First-principles data

## Ag5Sn3 (space group Cmcm)
r2SCAN meta-GGA results
enthalpy of formation: 0.12 eV per atom

## Mn4Fe2P3 (space group Amm2)
r2SCAN meta-GGA results
enthalpy of formation: -0.45 eV per atom

## monoclinic Mg₂TaNi₃Bi₃ (space group Cc, No. 9)
r2SCAN meta-GGA results
enthalpy of formation: -0.18 eV per atom

## triclinic C₁₂H₉BrN₂ (space group P1̄, No. 2)
r2SCAN+rVV10 results
enthalpy of formation: -0.04 eV per atom

## orthorhombic Y₂Au₃Ga₅ (space group Cmc2₁, No. 36)
r2SCAN meta-GGA results
enthalpy of formation: -0.66 eV per atom

## tetragonal Sr₂Cu₄Ge₃Sb (space group P4̄m2, No. 115)
r2SCAN meta-GGA results
enthalpy of formation: -0.37 eV per atom

## tetragonal ordered Zr₀.₅Ti₀.₅Al (space group P4/mmm, No. 123)
r2SCAN meta-GGA results
enthalpy of formation: -0.43 eV per atom

## cubic MnRh₅Se₈ (space group F4̄3m, No. 216)
r2SCAN meta-GGA results
enthalpy of formation: -0.52 eV per atom

## monoclinic MnFeTe₄ (space group P2/m, No. 10)
r2SCAN+rVV10 results
enthalpy of formation: -0.21 eV per atom

## monoclinic K₂NaNpBr₆ (space group P2₁/c, No. 14)
r2SCAN+U results
enthalpy of formation: -1.96 eV per atom

## cubic TiWCrMn (space group F4̄3m, No. 216)
r2SCAN meta-GGA results
enthalpy of formation: 0.01 eV per atom

## cubic MgCoNiAl (space group F4̄3m, No. 216)
r2SCAN meta-GGA results
enthalpy of formation: -0.28 eV per atom

## orthorhombic Ba₃Zn₄Ga₄ (space group Immm, No. 71)
r2SCAN meta-GGA results
enthalpy of formation: -0.37 eV per atom

## Y3ScP4 (space group P2/c)
r2SCAN meta-GGA results
enthalpy of formation: -1.80 eV per atom

## rhombohedral Th₂Zn₁₇ (space group R3̄m, No. 166)
r2SCAN meta-GGA results
enthalpy of formation: -0.26 eV per atom

## tetragonal ZrFe₂P₂ (space group I4/mmm, No. 139)
r2SCAN meta-GGA results
enthalpy of formation: -0.79 eV per atom

## Na4Ba3P4 (space group Immm)
r2SCAN+rVV10 results
enthalpy of formation: -0.91 eV per atom

## orthorhombic CoF₂ (space group Pbcn, No. 60)
r2SCAN+U results
enthalpy of formation: -2.35 eV per atom
experimental value: CoF2 (tetragonal, P42/mnm): formation enthalpy = -666 kJ/mol, or -2.3 eV/atom

## tetragonal Sr₂Au₄Al₃Ge (space group P4̄m2, No. 115)
r2SCAN meta-GGA results
enthalpy of formation: -0.64 eV per atom

## monoclinic V6C5 (space group C2/m)
r2SCAN meta-GGA results
enthalpy of formation: -0.66 eV per atom

## tetragonal K₃P₇ (space group P4₁, No. 76)
r2SCAN+rVV10 results
enthalpy of formation: -0.49 eV per atom

## InSn5Te6 (space group C2/m)
r2SCAN+rVV10 results
enthalpy of formation: -0.29 eV per atom

## trigonal TlCeMo₂O₈ (space group P3̄m1, No. 164)
r2SCAN+U results
enthalpy of formation: -2.30 eV per atom

## hexagonal Sr₅Pu₃O₁₂ (space group P6̄2m, No. 189)
r2SCAN meta-GGA results
enthalpy of formation: -3.23 eV per atom

## monoclinic Na₃Cu₂US₆ (space group C2/m, No. 12)
r2SCAN meta-GGA results
enthalpy of formation: -1.05 eV per atom

## C16H10O4 (space group P-1)
r2SCAN+rVV10 results
enthalpy of formation: -0.18 eV per atom

## ZnMnSeS (space group R3m)
r2SCAN meta-GGA results
enthalpy of formation: -0.97 eV per atom

## orthorhombic Sr₂Ca₅Ni₂ (space group Cmce, No. 64)
r2SCAN meta-GGA results
enthalpy of formation: 0.00 eV per atom

## cubic Mn₂MoAl (space group Fm3̄m, No. 225)
r2SCAN meta-GGA results
enthalpy of formation: -0.14 eV per atom

## monoclinic AgPdO(AsO₄) (space group C2/c, No. 15)
r2SCAN meta-GGA results
enthalpy of formation: -0.74 eV per atom

## hexagonal Zr (space group P6₃/mmc, No. 194)
r2SCAN meta-GGA results
enthalpy of formation: 0.07 eV per atom

## orthorhombic La₇Pt₂Au₂ (space group Imm2, No. 44)
r2SCAN meta-GGA results
enthalpy of formation: -0.80 eV per atom